Ba3Bi2O9Te (space group No. 165); hybrid DFT (HSE06); calculated band gap: 3.12 eV
MgAl2SiN4 (space group Pmn21); hybrid DFT (HSE06); calculated band gap: 5.68 eV
InTaO4 (space group C2/c); hybrid DFT (HSE06); calculated band gap: 4.59 eV
In5Ir2 (space group No. 15); DFT (r2SCAN); calculated band gap: 0.00 eV
Ga2MgTe4 (space group No. 82); hybrid DFT (HSE06); calculated band gap: 2.25 eV
Zn16GaAl15O16N16 (space group Cm); r2SCANh; calculated band gap: 3.26 eV
double perovskite O6OsSr2Y; hybrid DFT (HSE06); calculated band gap: 2.17 eV
silver metagermanate (space group No. 19); r2SCAN+rVV10; calculated band gap: 0.38 eV [experimental value: Ag2GeO3 (phase not stated): band gap 1.8 eV]
Mo4O48P7SbZr8 (space group No. 1); hybrid DFT (HSE06); calculated band gap: 4.81 eV
Cu3Ga3Se2Te4 (space group No. 5); hybrid DFT (HSE06); calculated band gap: 1.31 eV
Bi3O28SbY12 (space group No. 12); r2SCANh; calculated band gap: 3.05 eV
CdZn4O5 (space group I-4m2); HSE06+D3; calculated band gap: 1.93 eV